DFT results

amorphous SiO2 surface with an OH density of 4.1 nm⁻², reaction O-H* + Hf(NMe2)4 → O-Hf(NMe2)3* + HNMe2 (Hf(NMe2)4 = tetrakis(dimethylamido)hafnium) at a full inhibitor layer of octylphosphonic acid (bound by OctPO3H2 + OH* → PC8H18O3* + H2O; 4.1 per nm²), less one molecule per cell,, lateral cell area 1.45 nm², under 10 Pa of gas by transition-state theory on rev-vdW-DF2//r2SCAN+rVV10 (remark: not checked against measurements; an unconfirmed saddle; one patch of a glass that a learned potential made; the reference layer relaxed to a lower form; the separated products may be too high; the slab has a lower form; with estimated vibrations) => log10 of the net rate per site in s⁻¹ at 150 °C, ignoring competing reactions -12.1, log10 of the net rate per site in s⁻¹ at 250 °C, ignoring competing reactions -10.4, log10 of the net rate per site in s⁻¹ at 350 °C, ignoring competing reactions -9.2
pristine Cu(111), reaction [C2H2N3]* + Ru(EtCp)2 → EtCp* + [C2H2N3]Ru(EtCp)* (Ru(EtCp)2 = bis(ethylcyclopentadienyl)ruthenium) at a full inhibitor layer of 1,2,4-triazole (bound by triazole → C2H2N3* + ½ H2; 5.4 per nm²), lateral cell area 1.48 nm², under 10 Pa of gas by transition-state theory on optB88-vdW//r2SCAN+rVV10 (remark: not checked against measurements; from a constrained structure, not a true saddle; its electronic state is in doubt; the final products' energy is unknown; with estimated vibrations) => log10 of the net rate per site in s⁻¹ at 150 °C, ignoring competing reactions -36.1, log10 of the net rate per site in s⁻¹ at 250 °C, ignoring competing reactions -29.3, log10 of the net rate per site in s⁻¹ at 350 °C, ignoring competing reactions -24.7
bare TiN(100), reaction [C11H19O2]* + Ru(tmm)(CO)3 → [C11H19O2]Ru(tmm)(CO)2* + CO (Ru(tmm)(CO)3 = tricarbonyl(trimethylenemethane)ruthenium) at a full inhibitor layer of 2,2,6,6-tetramethyl-3,5-heptanedione (enol) (bound by Hthd → C11H19O2* + ½ H2; 1.7 per nm²), 1.78 nm² cell, gas at 10 Pa by transition-state theory on r2SCAN+rVV10 (remark: not checked against measurements; from a constrained structure, not a true saddle; the final products' energy is unknown; with estimated vibrations) => log10 of the net rate per site in s⁻¹ at 150 °C, ignoring competing reactions -48.1, log10 of the net rate per site in s⁻¹ at 250 °C, ignoring competing reactions -39.3, log10 of the net rate per site in s⁻¹ at 350 °C, ignoring competing reactions -33.4
bare TiSi2 (C54) (001), reaction C5H13O2Si* + H2O → C5H14O3Si + H* at a full inhibitor layer of trimethoxy(propyl)silane (bound by Si(nPr)(OMe)3 → SiC5H13O2* + CH3O*; 1.3 per nm²), lateral cell area 1.57 nm², under 10 Pa of gas by transition-state theory on optB88-vdW//r2SCAN+rVV10 (remark: r2SCAN+rVV10 missed its lab check on layers' densities and losses; a higher saddle may lie on the way; other bonds change too; the slab has a lower form; with estimated vibrations) => log10 of the net rate per site in s⁻¹ at 150 °C, ignoring competing reactions -1.5, log10 of the net rate per site in s⁻¹ at 250 °C, ignoring competing reactions 0.4, log10 of the net rate per site in s⁻¹ at 350 °C, ignoring competing reactions 1.2, log10 of the net rate per site in s⁻¹ at 450 °C, ignoring competing reactions 1.4
pristine W(110), reaction SiH3(NiPr2) → SiH2(NiPr2)* + H* (SiH3(NiPr2) = (diisopropylamino)silane) at a full inhibitor layer of butanethiol (bound by BuSH → C4H9S* + ½ H2; 6.1 per nm²), less one molecule per cell,, lateral cell area 1.48 nm², under 10 Pa of gas by transition-state theory on optB88-vdW//r2SCAN+rVV10 (remark: not checked against measurements; assumes that the H is carried off; from a constrained structure, not a true saddle; the reference layer relaxed to a lower form; the top may be a constrained point on the way into the layer; with estimated vibrations) => log10 of the net rate per site in s⁻¹ at 150 °C, ignoring competing reactions -8.3, log10 of the net rate per site in s⁻¹ at 250 °C, ignoring competing reactions -7.0, log10 of the net rate per site in s⁻¹ at 350 °C, ignoring competing reactions -6.1
amorphous HfO2 surface with an OH density of 6.7 nm⁻², reaction C5H7O2* + H2O → Hacac + OH* at a full inhibitor layer of acetylacetone (enol) (bound by Hacac + OH* → C5H7O2* + H2O; 3.3 per nm²), lateral cell area 1.19 nm², under 10 Pa of gas by transition-state theory on HSE06-D3(BJ)//r2SCAN+rVV10 (remark: r2SCAN+rVV10 missed its lab check on layers' densities and losses; a lower path may exist; one patch of a glass that a learned potential made; the loss may only thin the layer; the saddle may be that of another motion) => log10 of the net rate per site in s⁻¹ at 150 °C, ignoring competing reactions -14.4, log10 of the net rate per site in s⁻¹ at 250 °C, ignoring competing reactions -11.5, log10 of the net rate per site in s⁻¹ at 350 °C, ignoring competing reactions -9.5, log10 of the net rate per site in s⁻¹ at 450 °C, ignoring competing reactions -8.0
amorphous InGaZnO4 surface with an OH density of 6.9 nm⁻², reaction O-H* + Hf(MeCp)2Me(OMe) → O-Hf(MeCp)2(OMe)* + CH4 (Hf(MeCp)2Me(OMe) = methoxo(methyl)bis(methylcyclopentadienyl)hafnium), lateral cell area 1.16 nm², under 10 Pa of gas by transition-state theory on rev-vdW-DF2//r2SCAN+rVV10 (remark: this method missed its lab check on sticking probabilities; one patch of a glass that a learned potential made; the slab has a lower form) => log10 of the net rate per site in s⁻¹ at 150 °C, ignoring competing reactions 3.5, log10 of the net rate per site in s⁻¹ at 250 °C, ignoring competing reactions 1.9, log10 of the net rate per site in s⁻¹ at 350 °C, ignoring competing reactions 0.7, log10 of the net rate per site in s⁻¹ at 450 °C, ignoring competing reactions -0.2
Si0.5Ge0.5(100)-(2×1), with one H on each dimer atom, reaction Si-H* + Ru(dmbd)(CO)3 → Si-Ru(CO)3(dmbd·H)* (Ru(dmbd)(CO)3 = tricarbonyl(2,3-dimethylbutadiene)ruthenium), 1.22 nm² cell, gas at 10 Pa by transition-state theory on HSE06-D3(BJ)//r2SCAN+rVV10 (remark: r2SCAN+rVV10 missed its lab check on sticking probabilities; one random arrangement of the alloy; the product can fall back, so it assumes a further step that takes 1 s; the saddle may be that of another motion; with estimated vibrations) => log10 of the net rate per site in s⁻¹ at 150 °C, ignoring competing reactions -10.5, log10 of the net rate per site in s⁻¹ at 250 °C, ignoring competing reactions -9.5, log10 of the net rate per site in s⁻¹ at 350 °C, ignoring competing reactions -10.1, log10 of the net rate per site in s⁻¹ at 450 °C, ignoring competing reactions -10.6
β-Si3N4(0001) functionalized with Si-H (6.0 nm⁻²) and NH (6.0 nm⁻²), reaction N-H* + Ru(tmm)(CO)3 → N-Ru(CO)3(tmm·H)* (Ru(tmm)(CO)3 = tricarbonyl(trimethylenemethane)ruthenium), lateral cell area 1.50 nm², under 10 Pa of gas by transition-state theory on r2SCAN+rVV10 (remark: this method missed its lab check on sticking probabilities; with estimated vibrations) => log10 of the net rate per site in s⁻¹ at 150 °C, ignoring competing reactions -30.7, log10 of the net rate per site in s⁻¹ at 250 °C, ignoring competing reactions -25.1, log10 of the net rate per site in s⁻¹ at 350 °C, ignoring competing reactions -21.4, log10 of the net rate per site in s⁻¹ at 450 °C, ignoring competing reactions -18.6
distorted cubic TaN(100), bare, reaction Mo(cht)(CO)3 → Mo(cht)(CO)2* + CO* (Mo(cht)(CO)3 = tricarbonyl(cycloheptatriene)molybdenum), lateral cell area 1.54 nm², under 10 Pa of gas by transition-state theory on r2SCAN+rVV10 (remark: this method missed its lab check on sticking probabilities; a structure isn't fully relaxed; its electronic state is in doubt; the adsorbed molecule has a nearly broken bond; the ideal slab's distortion is peculiar to this cell; the product can fall back, so it assumes a further step that takes 1 s; with estimated vibrations) => log10 of the net rate per site in s⁻¹ at 150 °C, ignoring competing reactions -8.0, log10 of the net rate per site in s⁻¹ at 250 °C, ignoring competing reactions -6.5, log10 of the net rate per site in s⁻¹ at 350 °C, ignoring competing reactions -5.4, log10 of the net rate per site in s⁻¹ at 450 °C, ignoring competing reactions -4.6
pristine Ru(0001), reaction [C6H5S]* + Hf(NMe2)4 → NMe2* + [C6H5S]Hf(NMe2)3* (Hf(NMe2)4 = tetrakis(dimethylamido)hafnium) at a full inhibitor layer of benzenethiol (bound by PhSH → C6H5S* + ½ H2; 1.9 per nm²), lateral cell area 1.57 nm², under 10 Pa of gas by transition-state theory on r2SCAN+rVV10 (remark: not checked against measurements; from a constrained structure, not a true saddle; the product can fall back, so it assumes a further step that takes 1 s; with estimated vibrations) => log10 of the net rate per site in s⁻¹ at 150 °C, ignoring competing reactions -16.9, log10 of the net rate per site in s⁻¹ at 250 °C, ignoring competing reactions -17.5, log10 of the net rate per site in s⁻¹ at 350 °C, ignoring competing reactions -17.8
amorphous Al2O3 surface with an OH density of 7.2 nm⁻², reaction [C6H6N]* + InMe3 → Me* + [C6H6N]InMe2 (InMe3 = trimethylindium) at a full inhibitor layer of aniline (bound by aniline + OH* → C6H6N* + H2O; 4.5 per nm²), lateral cell area 1.11 nm², under 10 Pa of gas by transition-state theory on ωB97M-V//r2SCAN+rVV10 (remark: not checked against measurements; one patch of a glass that a learned potential made; the slab has a lower form; with estimated vibrations) => log10 of the net rate per site in s⁻¹ at 150 °C, ignoring competing reactions -21.1, log10 of the net rate per site in s⁻¹ at 250 °C, ignoring competing reactions -16.8, log10 of the net rate per site in s⁻¹ at 350 °C, ignoring competing reactions -14.6
amorphous TiO2 with 4.1 OH per nm², carrying the product of O-H* + RuCp2 → O-Ru(C5H5)* + CpH, reaction Ru(C5H5)* + H2 → RuH(C5H5)* + H* (with that H on an atom that held the fragment), 1.46 nm² cell, gas at 10 Pa by transition-state theory on r2SCAN+rVV10 (remark: not checked against measurements; a lower path may exist; includes a rearrangement of the surface; one patch of a glass that a learned potential made; the path runs on past a lower product; the product can fall back, so it assumes a further step that takes 1 s) => log10 of the net rate per site in s⁻¹ at 150 °C, ignoring competing reactions -14.9, log10 of the net rate per site in s⁻¹ at 250 °C, ignoring competing reactions -14.1, log10 of the net rate per site in s⁻¹ at 350 °C, ignoring competing reactions -13.6, log10 of the net rate per site in s⁻¹ at 450 °C, ignoring competing reactions -13.2
pristine Co(0001), reaction MoCl5 → MoCl4* + Cl* at a full inhibitor layer of butylphosphonic acid (bound by BuPO3H2 → PC4H10O3* + ½ H2; 5.4 per nm²), lateral cell area 1.47 nm², under 10 Pa of gas by transition-state theory on optB88-vdW//r2SCAN+rVV10 (remark: not checked against measurements; a surface atom is drawn up, over an unknown barrier; an upper limit; from a constrained structure, not a true saddle; the adsorbed precursor is ionized, so this holds only at about one per cell; the final products' energy is unknown; the true top may be higher; with estimated vibrations) => log10 of the net rate per site in s⁻¹ at 250 °C, ignoring competing reactions -34.5, log10 of the net rate per site in s⁻¹ at 400 °C, ignoring competing reactions -27.0, log10 of the net rate per site in s⁻¹ at 550 °C, ignoring competing reactions -22.2
wurtzite CoO(0001) with 5.7 bridging OH per nm² (a model of cobalt's native oxide), reaction C4H9O3P* + H* + H2O → BuPO3H2 + OH* at a full inhibitor layer of butylphosphonic acid (bound by BuPO3H2 → PC4H10O3* + H*; 2.8 per nm²), 1.40 nm² cell, gas at 10 Pa by transition-state theory on HSE06-D3(BJ)//r2SCAN+rVV10 (remark: r2SCAN+rVV10 missed its lab check on layers' densities and losses; a higher saddle may lie on the way; an unconfirmed saddle; includes a rearrangement of the surface; other bonds change too; the loss may only thin the layer; with estimated vibrations) => log10 of the net rate per site in s⁻¹ at 150 °C, ignoring competing reactions -15.4, log10 of the net rate per site in s⁻¹ at 250 °C, ignoring competing reactions -10.7, log10 of the net rate per site in s⁻¹ at 350 °C, ignoring competing reactions -7.5, log10 of the net rate per site in s⁻¹ at 450 °C, ignoring competing reactions -5.2
Cu2O(100) with 5.6 bridging OH per nm² (a model of copper's native oxide), reaction O-H* + HfCl4 → O-HfCl3* + HCl at a full inhibitor layer of bis(dimethylamino)dimethylsilane (bound by SiMe2(NMe2)2 + H* → SiC4H12N* + C2H7N; 1.4 per nm²), less one molecule per cell,, 1.43 nm² cell, gas at 10 Pa by transition-state theory on rev-vdW-DF2//r2SCAN+rVV10 (remark: not checked against measurements; from a constrained structure, not a true saddle; the true top may be higher; with estimated vibrations) => log10 of the net rate per site in s⁻¹ at 150 °C, ignoring competing reactions 4.2, log10 of the net rate per site in s⁻¹ at 250 °C, ignoring competing reactions 4.1, log10 of the net rate per site in s⁻¹ at 350 °C, ignoring competing reactions 4.1
amorphous Ta2O5 with 4.7 OH/nm² after Mo(cht)(CO)3 → Mo(cht)(CO)2* + CO, reaction Mo(cht)(CO)2* + H2 → Mo(cht)(CO)(H2)* + CO, lateral cell area 1.27 nm², under 10 Pa of gas by transition-state theory on rev-vdW-DF2//r2SCAN+rVV10 (remark: not checked against measurements; one patch of a glass that a learned potential made; the ligand could probably leave far faster unaided; the slab has a lower form; with estimated vibrations) => log10 of the net rate per site in s⁻¹ at 150 °C, ignoring competing reactions -15.5, log10 of the net rate per site in s⁻¹ at 250 °C, ignoring competing reactions -11.4, log10 of the net rate per site in s⁻¹ at 350 °C, ignoring competing reactions -8.5, log10 of the net rate per site in s⁻¹ at 450 °C, ignoring competing reactions -6.4
amorphous WO3 with 4.1 OH per nm² (a model of tungsten's native oxide), reaction O-[C6H11]* + MoCl5 → O-MoCl4* + [C6H11]Cl at a full inhibitor layer of 3-hexyne (bound by hexyne + H* → C6H11*; 2.7 per nm²), less one molecule per cell,, 1.46 nm² cell, gas at 10 Pa by transition-state theory on r2SCAN+rVV10 (remark: not checked against measurements; a higher saddle may lie on the way; from a constrained structure, not a true saddle; may be too low, as electrons probably enter the slab's coarsely sampled conduction band; one patch of a glass that a learned potential made; other bonds change too; with estimated vibrations) => log10 of the net rate per site in s⁻¹ at 250 °C, ignoring competing reactions -23.1, log10 of the net rate per site in s⁻¹ at 400 °C, ignoring competing reactions -18.2, log10 of the net rate per site in s⁻¹ at 550 °C, ignoring competing reactions -15.0
H/Si(100)-(2×1) at one H per dimer atom, reaction Si-H* + MoO2(acac)2 → Si-(MoO2(acac)2·H)* (MoO2(acac)2 = bis(acetylacetonato)dioxomolybdenum), lateral cell area 2.36 nm², under 10 Pa of gas by transition-state theory on r2SCAN+rVV10 (remark: this method missed its lab check on sticking probabilities; a spin crossing wasn't calculated; the path was followed in a higher electronic state) => log10 of the net rate per site in s⁻¹ at 150 °C, ignoring competing reactions -5.4, log10 of the net rate per site in s⁻¹ at 250 °C, ignoring competing reactions -4.7, log10 of the net rate per site in s⁻¹ at 350 °C, ignoring competing reactions -4.3, log10 of the net rate per site in s⁻¹ at 450 °C, ignoring competing reactions -4.3
disordered RuO2 layer on Ru(0001), with 3.8 OH per nm² (a model of ruthenium's native oxide), reaction Ru(EtCp)2 → C14H17Ru* + H* (by C-H scission; Ru(EtCp)2 = bis(ethylcyclopentadienyl)ruthenium) at a full inhibitor layer of acetic acid (bound by AcOH + OH* → C2H3O2* + H2O; 3.8 per nm²), less one molecule per cell,, 1.57 nm² cell, gas at 10 Pa by transition-state theory on rev-vdW-DF2//r2SCAN+rVV10 (remark: not checked against measurements; from a constrained structure, not a true saddle; its electronic state is in doubt; one patch of a glass that a learned potential made; the product can fall back, so it assumes a further step that takes 1 s; the reference layer relaxed to a lower form; with estimated vibrations) => log10 of the net rate per site in s⁻¹ at 150 °C, ignoring competing reactions -17.5, log10 of the net rate per site in s⁻¹ at 250 °C, ignoring competing reactions -17.0, log10 of the net rate per site in s⁻¹ at 350 °C, ignoring competing reactions -16.6
pristine Mo(110), reaction [C6H6N]* + Si(OH)(OtBu)3 → OH* + [C6H6N]Si(OtBu)3* (Si(OH)(OtBu)3 = tris(tert-butoxy)(hydroxy)silane) at a full inhibitor layer of aniline (bound by aniline → C6H6N* + ½ H2; 2.6 per nm²), less one molecule per cell,, lateral cell area 1.54 nm², under 10 Pa of gas by transition-state theory on rev-vdW-DF2//r2SCAN+rVV10 (remark: not checked against measurements; the product can fall back, so it assumes a further step that takes 1 s; with estimated vibrations) => log10 of the net rate per site in s⁻¹ at 150 °C, ignoring competing reactions -5.4, log10 of the net rate per site in s⁻¹ at 250 °C, ignoring competing reactions -6.3, log10 of the net rate per site in s⁻¹ at 350 °C, ignoring competing reactions -7.9
Mo native oxide, modeled as a-MoO3 with 4.1 OH/nm², reaction O-H* + Ru(cymene)(chd) → O-Ru(chd)(cymene·H)* (Ru(cymene)(chd) = (1,3-cyclohexadiene)(p-cymene)ruthenium), lateral cell area 1.46 nm², under 10 Pa of gas by transition-state theory on HSE06-D3(BJ)//r2SCAN+rVV10 (remark: r2SCAN+rVV10 missed its lab check on sticking probabilities; a lower path may exist; a spin crossing wasn't calculated; a structure isn't fully relaxed; its electronic state is in doubt; one patch of a glass that a learned potential made; the product can fall back, so it assumes a further step that takes 1 s; with estimated vibrations) => log10 of the net rate per site in s⁻¹ at 150 °C, ignoring competing reactions -13.6, log10 of the net rate per site in s⁻¹ at 250 °C, ignoring competing reactions -11.1, log10 of the net rate per site in s⁻¹ at 350 °C, ignoring competing reactions -10.9, log10 of the net rate per site in s⁻¹ at 450 °C, ignoring competing reactions -11.5
hydroxylated monoclinic ZrO2(-111), with 4.5 bridging OH per nm², reaction O-H* + Ru(C6H6)(chd) → O-Ru(chd)(C6H6·H)* (Ru(C6H6)(chd) = (benzene)(1,3-cyclohexadiene)ruthenium), 1.33 nm² cell, gas at 10 Pa by transition-state theory on optB88-vdW//r2SCAN+rVV10 (remark: r2SCAN+rVV10 missed its lab check on sticking probabilities; a higher saddle may lie on the way; a lower path may exist; the product can fall back, so it assumes a further step that takes 1 s; with estimated vibrations) => log10 of the net rate per site in s⁻¹ at 150 °C, ignoring competing reactions -15.7, log10 of the net rate per site in s⁻¹ at 250 °C, ignoring competing reactions -15.4, log10 of the net rate per site in s⁻¹ at 350 °C, ignoring competing reactions -15.4, log10 of the net rate per site in s⁻¹ at 450 °C, ignoring competing reactions -15.4
bare Pt(111), reaction C4H9S* + H2O → BuSH + OH* at a full inhibitor layer of butanethiol (bound by BuSH → C4H9S* + ½ H2; 5.4 per nm²), 1.67 nm² cell, gas at 10 Pa by transition-state theory on optB88-vdW//r2SCAN+rVV10 (remark: r2SCAN+rVV10 missed its lab check on layers' densities and losses; the loss may only thin the layer; the reference surface relaxed to a lower form) => log10 of the net rate per site in s⁻¹ at 150 °C, ignoring competing reactions -17.6, log10 of the net rate per site in s⁻¹ at 250 °C, ignoring competing reactions -14.1, log10 of the net rate per site in s⁻¹ at 350 °C, ignoring competing reactions -11.7, log10 of the net rate per site in s⁻¹ at 450 °C, ignoring competing reactions -9.9
hydroxylated (0001) surface of wurtzite ZnO with 5.6 bridging OH groups per nm², reaction HfCl4 → HfCl3* + Cl* at a full inhibitor layer of butanethiol (bound by BuSH + OH* → C4H9S* + H2O; 5.5 per nm²), less one molecule per cell,, lateral cell area 1.44 nm², under 10 Pa of gas by transition-state theory on rev-vdW-DF2//r2SCAN+rVV10 (remark: not checked against measurements; from a constrained structure, not a true saddle; in the adsorbed product the ligand only bridges to the surface; other bonds change too; the polar slab has an unscreened field; the top may be a constrained point on the way into the layer; the top of the way in, as none of the reaction's own was located; with estimated vibrations) => log10 of the net rate per site in s⁻¹ at 150 °C, ignoring competing reactions -10.2, log10 of the net rate per site in s⁻¹ at 250 °C, ignoring competing reactions -8.4, log10 of the net rate per site in s⁻¹ at 350 °C, ignoring competing reactions -7.3
rutile SnO2(110) terminated by 4.7 terminal and 4.7 bridging OH groups per nm², reaction O-[C3H9Si]* + Ru(EtCp)2 → O-Ru(EtCp)* + [C3H9Si]EtCp (Ru(EtCp)2 = bis(ethylcyclopentadienyl)ruthenium) at a full inhibitor layer of (dimethylamino)trimethylsilane (bound by SiMe3(NMe2) + H* → SiC3H9* + C2H7N; 2.3 per nm²), less one molecule per cell,, lateral cell area 1.29 nm², under 10 Pa of gas by transition-state theory on HSE06-D3(BJ)//r2SCAN+rVV10 (remark: not checked against measurements; a higher saddle may lie on the way; a product has no bond to the surface, and might desorb; from a constrained structure, not a true saddle; its electronic state is in doubt; may be too low, as electrons probably enter the slab's coarsely sampled conduction band; other bonds change too; sensitive to the slab's thickness; the true top may be higher; with estimated vibrations) => log10 of the net rate per site in s⁻¹ at 150 °C, ignoring competing reactions -55.1, log10 of the net rate per site in s⁻¹ at 250 °C, ignoring competing reactions -43.9, log10 of the net rate per site in s⁻¹ at 350 °C, ignoring competing reactions -36.3